In6AlGaAs4Sb4 [Pm] was studied in GGA-PBE, where its ΔHf equals -0.2 eV atom⁻¹.
Within GGA-PBEsol, the (010) facet of SnSiO4 [Cmmm] (13.0 Å slab) is found to have an ionization potential of 7.3 eV.
A sheet of tungsten selenide (WSe2) was studied in LDA, where its a equals 3.254 Å and its thickness t measured between outermost atomic centres equals 3.341 Å.
The (0001) surface of dhcp Al [P63/mmc] (4.6 Å film) was studied in GGA-PBE, where its average DOS within approximately ±0.2 eV of the Fermi level equals 0.598 states/eV per atom.